Calculated properties

| Compound | System | Method | Remark | Thermochemical threshold energy at 0 K [eV] |
|---|---|---|---|---|
| electron-impact ion-pair formation from gas-phase CoHF₂ giving CoHF⁺ and F⁻ | - | r²SCAN-D4//ωB97X-D3(BJ) | not checked against measurements | 11.07 |
| gas-phase dissociative ionization e⁻ + Cu(allyl)2 → Cu(allyl)⁺ + allyl + 2 e⁻ | - | ωB97M-V//ωB97X-D3(BJ) | not checked against measurements | 8.63 |
| electron-impact ion-pair formation from gas-phase GaH₂F giving GaH₂⁺ and F⁻ | - | r²SCAN-D4//ωB97X-D3(BJ) | not checked against measurements | 9.50 |
| gas-phase dissociative ionization e⁻ + Si(NH2)(OMe)3 → Si(NH2)(OMe)2 + OCH3⁺ (rearranged) + 2 e⁻ | - | B2GP-PLYP-D3(BJ)//ωB97X-D3(BJ) | not checked against measurements | 12.44 |
| gas-phase dissociative ionization e⁻ + Mg(NEtMe)(OH) → Mg(OH) + NEtMe⁺ (rearranged) + 2 e⁻ | - | CCSD(T)//ωB97X-D3(BJ) | not checked against measurements | 8.23 |
| the gas-phase dissociative electron attachment e⁻ + dmap → CH2NMe2⁻ + MeCHO | parent molecule: 1-dimethylamino-2-propoxyl radical | CCSD(T)//ωB97X-D3(BJ) | not checked against measurements | 0.17 |
| gas-phase reaction e + ReO₂Br → ReO₂ + Br⁺ + 2e | - | PBE0-D3(BJ)//ωB97X-D3(BJ) | not checked against measurements | 15.82 |
| gas-phase dissociative ionization e⁻ + isoprene → CH2CHCCH2 + CH3⁺ + 2 e⁻ | parent molecule: 2-methyl-1,3-butadiene | r²SCAN-D4//ωB97X-D3(BJ) | - | 13.56 |